{"compound": "the reaction AlF2I* → AlFI* + F* on Al-terminated NiAl(100)", "method": "rev-vdW-DF2", "Al-F distance in the transition state (breaking bond) [Å]": 2.87, "magnitude of the transition state's imaginary frequency (rigid slab) [cm-1]": 43, "net Bader charge on the adsorbate in the transition state [e]": -1.46, "zero-point correction to the forward barrier [eV]": -0.02}